Calculated properties

HSE06 on r2SCAN geometries run on low-density amorphous InGaZnO₄ (5.24 g/cm³), O atom (bonded to 4 In; 3.46 Å from the defect) at an O vacancy (charge +2; the missing O was bonded to 1 In and 2 Zn; nearest metals Zn at 2.2 Å, In at 2.4 Å, Zn at 3.0 Å, Ga at 3.1 Å and Ga at 3.2 Å) (remark: such values missed their lab check; a learned potential made the glass) finished: NQCC C_Q for ¹⁷O = -2.91 MHz